First-principles data

PdPt4SnP (P4/mmm) / r²SCAN / average volume per atom: 15.8 A^3/atom
Al2H3F3 (P1) / r²SCAN / mass per unit volume: 2.40 g/cm3 / E_coh: 4.03 eV per atom